First-principles data

Task: estimate the r2SCAN molecular dynamics result for the recoil ejection of TiO from the surface of initially bare TiN(100), with N replaced by 2 O at 8.4 per nm² (outward normal recoil on the TiO moiety as a whole, bridging ligands shared with neighbours included, surface coordination 3 Ti-O/1 O-Ti, Ti 0.61 Å down from the highest atom, 0.71 nm² surface cell, 0 K, 13.89 eV, one trajectory).
Answer: peak restoring force on the TiO group 4.97 eV/Å, TiO rise at max. force 0.440 Å, TiO desorption angle, measured from the normal as it comes clear 18 °, lateral kinetic energy of TiO as it clears the surface 0.03 eV, ro-vibrational KE of TiO upon detachment from the surface 0.14 eV and substrate kinetic energy as TiO escapes from the surface 1.73 eV